First-principles data

Compound & Space group & Method & Volume [Å³/atom] \\
\hline
orthorhombic BaHf$_{2}$O$_{6}$Sn & No. 25 & DFT (r2SCAN) & 14.3 \\
RuRh & R-3m & revTPSS & 13.6 \\